| Crystal | Symmetry | Method | Remark | Highest LO frequency of the IR-active modes [cm⁻¹] |
|---|---|---|---|---|
| monoclinic Na2CuV2O4F6·2H2O | P21/c | r²SCAN and HSE06 | - | 3603 |
| In2Ca3Si3O12 garnet | - | r2SCAN | - | 978 |
| Sr2FeO3F | P4/nmm | r²SCAN+U and HSE06 | - | 677 |
| hexagonal Cd3PrP3 | P63/mmc | r2SCAN | - | 321 |
| Ba2ZnAsP | Pmmn | r²SCAN and r²SCAN+rVV10 | - | 279 |
| cubic Fe4CoZnO8 | F-43m | r²SCAN+U and HSE06 | - | 643 |
| Ba2SrFe2O6 | I4/mmm | r²SCAN+U and HSE06 | - | 622 |
| CaMnSiO4(OH) | P212121 | r²SCAN+U and HSE06 | - | 2620 |
| α-Cr2CaO4 | - | r²SCAN+U and HSE06 | - | 717 |
| Cu2FeGeS4 | I-42m | r²SCAN and PBEsol+U | - | 370 |
| monoclinic TiSi2O6 | C2/c | r2SCAN | - | 1198 |
| tetragonal TaON | I41md | r2SCAN | - | 848 |
| NO3Br | P212121 | r²SCAN and r²SCAN+rVV10 | - | 1607 |
| MgZn4O5 | P3m1 | r2SCAN | - | 648 |
| trigonal Ta2Co4O9 | P-3c1 | r²SCAN+U and HSE06 | - | 783 |
| inverse spinel In2MgO4 | Imma | r2SCAN | - | 656 |
| ZnPtTeO6 | P42nm | r2SCAN | - | 774 |
| triclinic Fe10O11 | P-1 | r²SCAN+U and HSE06 | - | 604 |
| monoclinic Ti3Mn2O8 | C2/m | r²SCAN+U and HSE06 | - | 758 |
| Ba3ZnTiWO9 | P63mc | r2SCAN | - | 827 |
| orthorhombic BaSi2O2N2 | Pbcn | r2SCAN | has imaginary modes | 1087 |
| monoclinic CsLi2O3H3 | P21/m | r2SCAN | - | 3822 |
| hexagonal CaAs2O6 | P63/mcm | r2SCAN | - | 787 |
| monoclinic Sr2Sb2O2Te3 | C2/m | r²SCAN and r²SCAN+rVV10 | - | 592 |